optB88-vdW//rev-vdW-DF2 predicts that the reaction Zn(C2H5)2* → Zn(C2H5)* + C2H5* on Ir(111) precovered with 2.5 Me-amd per nm² (1.61 nm² cell, Me-amd: N,N'-dimethylacetamidinate) (remark: the same calculation in rev-vdW-DF2 missed its lab check on clean surfaces' barriers; the saddle is mainly another motion than the bond's breaking) has an energy of the transition state relative to the gas-phase reactant of -1.23 eV.
RPBE//rev-vdW-DF2 gives the decomposition HCOOH* → HCO* + OH* at 1.8 PhEt nm⁻² precoverage on Ru(10-15) (1.69 nm² cell, PhEt: ethylbenzene) (remark: any barrier to entering the layer is left out) an energy of the transition state relative to the gas-phase reactant of 0.23 eV.
optB88-vdW//rev-vdW-DF2 predicts that Ni(CO)4* → Ni(CO)3* + CO* on Si-terminated NiSi2(111) with 5.2 CO nm⁻² preadsorbed (periodic surface cell of 1.15 square nanometres) (remark: the same calculation in rev-vdW-DF2 missed its lab check on clean surfaces' barriers; the surface itself rearranges; any barrier to entering the layer is left out) has an energy of the transition state relative to the gas-phase reactant of -0.16 eV.
rev-vdW-DF2 gives the reaction Ru(CO)4* → Ru(CO)3* + CO* on Al-terminated RuAl(100) whose surface already holds 1.9 CH3CH(CH2)CH3 per nm² (periodic surface cell of 1.07 square nanometres) (remark: this method missed its lab check on clean surfaces' barriers; the top lies below the separated reactants or products) an energy of the transition state relative to the gas-phase reactant of -3.01 eV and an energy of the transition state less that on the clean surface, both relative to the gas of 0.04 eV.
r2SCAN+rVV10//rev-vdW-DF2 gives the reaction Al(EtCp)Cl2* → Al(EtCp)Cl* + Cl* on Al-terminated NiAl(100) (remark: the same calculation in rev-vdW-DF2 missed its lab check) an energy of the transition state relative to the gas-phase reactant of -2.98 eV.
rev-vdW-DF2 predicts that the reaction MoF6* → MoF5* + F* on Si-terminated Mo3Si(110) precovered with 14.8 F per nm² (1.35 nm² cell) (remark: this method missed its lab check on clean surfaces' barriers; the layer has a lower arrangement that the search missed; the saddle has no imaginary mode on a rigid slab; the surface itself rearranges; the layer rearranges into a higher form than its reference, and a lower one may exist; may include a further rebuilding of the surface; any barrier to entering the layer is left out) has an energy of the transition state relative to the gas-phase reactant of -0.02 eV.
r2SCAN+rVV10//rev-vdW-DF2 gives the reaction Mo((CH3)3CN)2(N(CH3)2)2* → Mo(CH3C(CH2)(CH3)N)((CH3)3CN)(N(CH3)2)2* + H* on Mo(321) precovered with 1.8 (CH3)3CN per nm² (periodic surface cell of 1.67 square nanometres) (remark: the same calculation in rev-vdW-DF2 missed its lab check on clean surfaces' barriers) an energy of the transition state relative to the gas-phase reactant of -3.85 eV and an energy of the transition state less that on the clean surface, both relative to the gas of 0.88 eV.
RPBE//rev-vdW-DF2 gives the H2O2* → OOH* + H* step on an Rh(111) slab with 2.5 Me-amd per nm² already adsorbed (1.57 nm² cell, Me-amd: N,N'-dimethylacetamidinate) (remark: any barrier to entering the layer is left out; a reactant or product has no intact minimum) an energy of the transition state relative to the gas-phase reactant of 0.60 eV.
r2SCAN+rVV10//rev-vdW-DF2 gives the decomposition of Co(CO)3(NO)* to Co(CO)2(NO)* + CO* on the (100) face of CoSi terminated by both cobalt and silicon and carrying 20.5 Co adatoms per square nanometer (periodic surface cell of 1.17 square nanometres) (remark: the same calculation in rev-vdW-DF2 missed its lab check on clean surfaces' barriers; the energy of spin polarization is rev-vdW-DF2's; the slab's lower magnetic state isn't used; the top lies below the separated reactants or products) an energy of the transition state relative to the gas-phase reactant of -4.80 eV.
r2SCAN+rVV10//rev-vdW-DF2 predicts that the reaction Ni(tmeda)Cl2* → Ni(tmeda)Cl* + Cl* on Ni/Si-terminated NiSi(111) precovered with 2.6 N(CH3)2 per nm² (1.54 nm² cell, tmeda: tetramethylethylenediamine) (remark: the same calculation in rev-vdW-DF2 missed its lab check on clean surfaces' barriers; the barrier may be too high, as the path starts above the reactants' lowest state; any barrier to entering the layer is left out; may be bound too weakly, as this method favours another spin) has an energy of the transition state relative to the gas-phase reactant of -0.14 eV.
RPBE//rev-vdW-DF2 predicts that MoOCl4(ads) → MoCl4(ads) + O(ads) on MoSi2(112) (tetragonal, Si termination, H precoverage 7.3 nm⁻²) (periodic surface cell of 1.24 square nanometres) (remark: the barrier may be too high, as the path starts above the reactants' lowest state; the surface itself rearranges; the layer rearranges into a higher form than its reference, and a lower one may exist; any barrier to entering the layer is left out) has an energy of the transition state relative to the gas-phase reactant of 0.89 eV.
optB88-vdW//rev-vdW-DF2 predicts that the reaction Al(CH3)2(Cp)* → Al(CH3)2* + (Cp)* on Al-terminated Ni2Al3(10-11) (remark: the same calculation in rev-vdW-DF2 missed its lab check) has an energy of the transition state relative to the gas-phase reactant of -1.84 eV.